First-principles data

Au2EuSn (space group Fm-3m), -1.2% biaxial strain in the (110) plane by PBEsol => ρ_calc 12.83 g/cc, mean NN distance 2.999 angstrom, shortest Eu–X distance (X in the first shell) 3.024 angstrom, maximum first-shell Eu–neighbour separation r_max 3.046 angstrom, lattice strain perpendicular to the (110) planes 1.470 %
Au5Bi (space group R32) by PBE => ρ_calc 16.50 g/cc, a 5.459 angstrom, average distance from the Bi site to its 12 nearest neighbors 3.080 angstrom
LiZn (space group P4/mmm) by LDA => ρ_calc 4.568 g/cc, mean NN distance 2.575 angstrom, a 2.983 angstrom, length of lattice vector c 2.954 angstrom, average distance from the Li site to its 14 nearest neighbors 2.746 angstrom
WZr2 (space group Cmmm) by PBEsol => ρ_calc 10.49 g/cc, mean NN distance 2.806 angstrom, a 3.296 angstrom, unit cell dimension b 14.55 angstrom, length of lattice vector c 4.838 angstrom, average distance from the Zr site to its 14 nearest neighbors 3.138 angstrom
HfSi4W3 (space group Pmm2) by PBEsol => ρ_calc 11.52 g/cc, mean NN distance 2.543 angstrom, a 3.091 angstrom, unit cell dimension b 7.637 angstrom, length of lattice vector c 5.145 angstrom, average distance from the Hf site to its 12 nearest neighbors 2.852 angstrom
indium germanate (In2Ge2O7) (space group Fd-3m), +2% biaxial strain in the (001) plane by r2SCAN => ρ_calc 6.781 g/cc, mean NN distance 1.964 angstrom, shortest In–X distance (X in the first shell) 2.132 angstrom, maximum first-shell In–neighbour separation r_max 2.132 angstrom, lattice strain perpendicular to the (001) planes -1.225 %
InPd6Au (space group P4/mmm) by PBEsol => ρ_calc 12.84 g/cc, mean NN distance 2.783 angstrom, a 3.962 angstrom, length of lattice vector c 7.825 angstrom, average distance from the In site to its 12 nearest neighbors 2.791 angstrom
I6K2LiSb (space group Fm-3m) by r2SCAN => ρ_calc 3.827 g/cc, mean NN distance 3.203 angstrom, a 11.89 angstrom, average distance from the K site to its 12 nearest neighbors 4.204 angstrom
SSeZr (space group R3m) by PBE+D3(BJ) => ρ_calc 4.915 g/cc, mean NN distance 2.610 angstrom, a 3.590 angstrom, average distance from the Zr site to its 6 nearest neighbors 2.636 angstrom
rock-salt cadmium telluride (space group Fm-3m), +0.5% biaxial strain in the (001) plane by PBEsol => ρ_calc 7.386 g/cc, mean NN distance 2.983 angstrom, shortest Cd–X distance (X in the first shell) 2.983 angstrom, maximum first-shell Cd–neighbour separation r_max 3.007 angstrom, lattice strain perpendicular to the (001) planes -0.328 % [expt.: unstrained CdTe (F-43m): density 5.86 g/cm³ (300 K)]
AlGeKO4 (space group P31c) by r2SCAN => ρ_calc 3.132 g/cc, mean NN distance 1.913 angstrom, a 5.238 angstrom, length of lattice vector c 9.046 angstrom, average distance from the Ge site to its 4 nearest neighbors 1.743 angstrom
Ga4NP3 (space group P-43m) by PBEsol => ρ_calc 4.548 g/cc, mean NN distance 2.154 angstrom, a 5.203 angstrom, average distance from the N site to its 4 nearest neighbors 2.049 angstrom
barium stannate (BaSnO3) (space group R-3) by PBEsol => ρ_calc 6.236 g/cc, mean NN distance 2.185 angstrom, a 5.708 angstrom, length of lattice vector c 17.21 angstrom, average distance from the Ba site to its 6 nearest neighbors 2.710 angstrom [expt.: BaSnO3 (Pm-3m): density 7.24 g/cm³]
SrZrO3 (space group R3m) by PBEsol => ρ_calc 5.312 g/cc, mean NN distance 2.162 angstrom, a 5.835 angstrom, length of lattice vector c 7.215 angstrom, average distance from the Zr site to its 6 nearest neighbors 2.074 angstrom [expt.: SrZrO3 (Pnma): density 5.48 g/cm³]
antimony (Sb) (space group P4/mmm) by PBE => ρ_calc 6.741 g/cc, mean NN distance 3.091 angstrom, a 3.115 angstrom, length of lattice vector c 3.091 angstrom, average distance from the Sb site to its 6 nearest neighbors 3.107 angstrom [expt.: Sb (rhombohedral, R-3m): density 6.7 g/cm³ (293 K)]
GeNbSiTi (space group Pmmm) by PBE => ρ_calc 6.269 g/cc, mean NN distance 2.632 angstrom, a 3.637 angstrom, unit cell dimension b 3.805 angstrom, length of lattice vector c 4.622 angstrom, average distance from the Nb site to its 12 nearest neighbors 2.855 angstrom
YInSiMoS8 (space group I-4m2) by PBEsol => ρ_calc 3.430 g/cc, mean NN distance 2.255 angstrom, a 8.670 angstrom, length of lattice vector c 7.524 angstrom, average distance from the Si site to its 4 nearest neighbors 2.142 angstrom
AgCl6Cs2Y (space group Fm-3m), +3% uniaxial strain along [001] by PBEsol => ρ_calc 3.754 g/cc, mean NN distance 2.831 angstrom, shortest Cl–X distance (X in the first shell) 2.603 angstrom, maximum first-shell Cl–neighbour separation r_max 2.819 angstrom, average lateral strain -0.841 %
O4SiSn (space group C2) by PBE => ρ_calc 3.185 g/cc, mean NN distance 1.765 angstrom, a 9.131 angstrom, unit cell dimension b 5.260 angstrom, length of lattice vector c 9.157 angstrom, lattice angle β of the conventional cell 91.70 °
Cr3Te4 (space group C2/m), spins alternating (010) planes by PBEsol => ρ_calc 7.151 g/cc, mean NN distance 2.671 angstrom
FePdV6 (space group Pm-3) by PBEsol => ρ_calc 7.628 g/cc, mean NN distance 2.353 angstrom, a 4.670 angstrom, average distance from the Pd site to its 12 nearest neighbors 2.626 angstrom
manganese disulfide (MnS2) (space group Pa-3), spins alternating (001) planes by PBEsol => ρ_calc 4.894 g/cc, mean NN distance 2.264 angstrom [expt.: MnS2 (hauerite, Pa-3): density 3.46 g/cm³ (from specific gravity)]
SeTe3W2 (space group Imm2), Imm2 order with 29% unlike pairs by rev-vdW-DF2 => ρ_calc 9.447 g/cc, mean NN distance 2.672 angstrom, a 3.477 angstrom, unit cell dimension b 27.86 angstrom, length of lattice vector c 6.019 angstrom
NbMoS4 (space group P-6m2) by PBE+D3(BJ) => ρ_calc 4.897 g/cc, mean NN distance 2.432 angstrom, a 3.224 angstrom, length of lattice vector c 11.95 angstrom, average distance from the Nb site to its 6 nearest neighbors 2.448 angstrom
AsGaInSb (space group R3m) by PBEsol => ρ_calc 5.570 g/cc, mean NN distance 2.549 angstrom, a 4.316 angstrom, length of lattice vector c 21.13 angstrom, average distance from the Sb site to its 4 nearest neighbors 2.689 angstrom
SiSn (space group Pmma) by PBE => ρ_calc 4.425 g/cc, mean NN distance 2.576 angstrom, a 4.284 angstrom, unit cell dimension b 4.209 angstrom, length of lattice vector c 12.22 angstrom, average distance from the Sn site to its 4 nearest neighbors 2.747 angstrom
Ba2HfO6Zr (space group P4/mmm) by PBEsol => ρ_calc 7.318 g/cc, mean NN distance 2.253 angstrom, a 4.172 angstrom, length of lattice vector c 8.347 angstrom, average distance from the Hf site to its 4 nearest neighbors 2.079 angstrom
AlIn3P4 (space group P-43m), -1% uniaxial strain along [110] by PBEsol => ρ_calc 4.300 g/cc, mean NN distance 2.440 angstrom, shortest In–X distance (X in the first shell) 2.530 angstrom, maximum first-shell In–neighbour separation r_max 2.536 angstrom, average lateral strain 0.279 %
Ba3HfO9Pb2 (space group P4/mmm) by PBE => ρ_calc 8.003 g/cc, mean NN distance 2.308 angstrom, a 4.299 angstrom, length of lattice vector c 12.90 angstrom, average distance from the Pb site to its 5 nearest neighbors 2.158 angstrom
Hf3O10Ti2 (space group I4/mmm) by r2SCAN => ρ_calc 8.669 g/cc, mean NN distance 2.133 angstrom, a 3.500 angstrom, length of lattice vector c 24.74 angstrom, average distance from the Ti site to its 8 nearest neighbors 2.120 angstrom
high-temperature clinoenstatite (magnesium metasilicate) by PBEsol => ρ_calc 3.080 g/cc, mean NN distance 1.703 angstrom, a 10.09 angstrom, unit cell dimension b 8.730 angstrom, length of lattice vector c 5.321 angstrom, lattice angle β of the conventional cell 112.5 ° [expt.: MgSiO3 (enstatite, Pbca): density 3190 kg/m³]
H2LiRb (space group P4/mmm) by r2SCAN => ρ_calc 1.986 g/cc, mean NN distance 2.702 angstrom, a 3.822 angstrom, length of lattice vector c 5.405 angstrom, average distance from the Li site to its 6 nearest neighbors 2.702 angstrom